monoclinic MgO8Zn7 in Cm, missing Zn atom (v_Zn), site 2a at 0.09 0 0.67; r²SCAN with HSE06 band edges; zero-phonon energy for electron capture at a centre of charge -1: 1.25 eV; lattice relaxation energy for electron capture by the -1 charge state: 0.57 eV; average phonon energy for electron capture in charge state -1: 52 meV; lower bound on the electron–phonon coupling strength (Huang–Rhys S) for electron capture at defect charge -1: 10.9; classical NMP barrier (e⁻ capture, initial charge state -1): 0.20 eV; photoluminescence peak energy for radiative recombination of a conduction-band electron with the defect in charge state -1: 0.68 eV
Ba5SrMg4 in P4/mmm, (001) surface, ending in Ba over Mg; DFT (r2SCAN); work function: 2.42 eV
monoclinic Cd5O6Zn in C2/m, (10-1) face, top layer O, then Cd5ZnO4, from the bulk band edges; DFT (r2SCAN); conduction band minimum below the vacuum level: 4.72 eV
orthorhombic Sn4Sr in Cmcm, (001) face, top layer Sn, then SrSn; DFT (r2SCAN); work function: 3.87 eV
CuPt-ordered AsGa2P, (11-20) face, top layer AsGa2P, then AsGa2P, from the bulk band edges; hybrid DFT (HSE06); ionization potential (IP): 5.40 eV
TiV8 in C2/m, neutral Ti vacancy, Ti-rich; DFT (r2SCAN); defect formation enthalpy ΔHf: 2.67 eV
4H-CSi, Ti-Sc pair (Ti_Si–Sc_Si); DFT (r2SCAN); complex binding energy (energy cost of separating the pair) for Sc_Si^0 + Ti_Si^0 -> (Sc_Si-Ti_Si)^0: 0.06 eV; complex binding energy (energy cost of separating the pair) for Sc_Si^-1 + Ti_Si^0 -> (Sc_Si-Ti_Si)^-1: 0.11 eV
chalcopyrite CuInS2 in I-42d, neutral S vacancy, S-rich; DFT (r2SCAN); formation energy without structural relaxation: 3.39 eV; change in total magnetization: 0.0 μ_B